Computed values

La2Ni3Ir in R-3m; r²SCAN; density 10.57 g/cm³; energy above competing phases 18 meV/atom; cohesive energy 5.25 eV/atom; states at Fermi level 0.71 per eV per atom